First-principles data

Cs₂H₂FI₃ in Fmm2 by vdW-DF3-opt2 -> hole mass (harmonic mean over directions) 0.733 m_e
Sr₃STe₂ in I4/mmm by MVS -> hole mass (harmonic mean over directions) 0.433 m_e
HfSi₂GeO₈ in Cmmm by DFT (r2SCAN) -> hole mass (harmonic mean over directions) 1.609 m_e
NaSrAs in F4̄3m by DFT (r2SCAN) (remark: doubtful) -> hole mass (harmonic mean over directions) 1.282 m_e
Al₂Si₂SO₅ in Cm by DFT (r2SCAN) (remark: doubtful) -> hole mass (harmonic mean over directions) 2.116 m_e
NaAl₂BiO₆ in R3 by TM (remark: doubtful) -> hole mass (harmonic mean over directions) 2.768 m_e
NaLiV₂S₄ in P3̄m1 by DFT (r2SCAN) -> hole mass (harmonic mean over directions) 1.065 m_e
SrMgO₂ in P4/nmm by DFT (r2SCAN) (remark: doubtful) -> hole mass (harmonic mean over directions) 1.499 m_e
ScRhZn4 in F-43m by TASK -> hole mass (harmonic mean over directions) 0.145 m_e
PtSO₄ in I4̄ by DFT (PBEsol) (remark: doubtful) -> hole mass (harmonic mean over directions) 2.451 m_e
HgIn₂Te₂Se₂ in P2 by DFT (PBEsol) -> hole mass (harmonic mean over directions) 0.132 m_e, shear modulus (Hill average) 14.73 GPa, Young's modulus (Hill average) 38.11 GPa, highest zone-centre vibration of the computed cell 200.2 cm⁻¹, energy of mixing from HgIn2Se4 and HgIn2Te4 in the P-42m structure 5.959 meV/atom, Poisson's ratio (Hill average) 0.293
Cs2Ni2CoS4 in Fmmm by DFT (r2SCAN) -> hole mass (harmonic mean over directions) 3.796 m_e, highest zone-centre vibration of the computed cell 379.5 cm⁻¹, largest spin moment on one atom 1.078 μB
KLu₂NbO₆ in R3 by SOGGA (remark: doubtful) -> hole mass (harmonic mean over directions) 2.465 m_e
Sn₂ClF₅ in I4mm by DFT (PBEsol) -> hole mass (harmonic mean over directions) 0.916 m_e
YInN₂ in I4̄2d by DFT (r2SCAN) (remark: doubtful) -> hole mass (harmonic mean over directions) 2.250 m_e
Mg₂AlGa₃O₈ in Cm by DFT (r2SCAN) (remark: doubtful) -> hole mass (harmonic mean over directions) 1.675 m_e
CaInICl₂ in Cmc2₁ by vdW-DF-cx -> hole mass (harmonic mean over directions) 2.442 m_e, energy of mixing from CaInCl3 and CaInI3 in the Cmcm structure 5.860 meV/atom
Tl₃Cd₂Cl₇ in I4/mmm by DFT (r2SCAN) (remark: doubtful) -> hole mass (harmonic mean over directions) 1.736 m_e
TiGe₂O₆ in P3̄1m by TASK -> hole mass (harmonic mean over directions) 1.143 m_e
Nb₄Rh₄Ga₂BiSb in I4̄ by r²SCAN+rVV10 -> hole mass (harmonic mean over directions) 0.444 m_e
Mg₂Sn₂PAs₃ in C2 by DFT (r2SCAN) -> hole mass (harmonic mean over directions) 0.225 m_e
Mg₂TeO₅ in Cmcm by DFT (r2SCAN) -> hole mass (harmonic mean over directions) 2.340 m_e
Ba₂AuP in R3̄m by DFT (PBEsol) (remark: doubtful) -> hole mass (harmonic mean over directions) 1.905 m_e
Al5PBi2Sb2 in Imm2 by DFT (r2SCAN) -> hole mass (harmonic mean over directions) 0.158 m_e